At the r2SCAN on HSE06 geometries level, a nearest-neighbor V_Al–Ga_Al pair in corundum (alumina) (charge -1, spin 1, about C1 symmetry) shows a net spin on all the Al atoms of -0.04 electrons, a net spin on all the Ga atoms of 0.00 electrons and a net spin on all the O atoms of 2.04 electrons.

According to HSE06, the Fe_Al defect in AlN (aluminum nitride) (charge 0, spin 5/2, about C3v symmetry) has a net spin on all the Al atoms of 0.12 electrons, a net spin on all the Fe atoms of 4.12 electrons and a net spin on all the N atoms of 0.76 electrons.